According to rSCAN, the point defect N_{O} (next to 1 Fe) in Sr₂FeO₃Cl [#129] (8.33% N) has a N(E) within ~0.4 eV of E_F of 0.140 states/eV per atom, a DOS spin polarization near E_F of 15.58 %, a net magnetic moment of the simulation cell (spin only) of 18.69 μ_B and a highest spin magnetic moment among all atomic sites of 3.966 μ_B.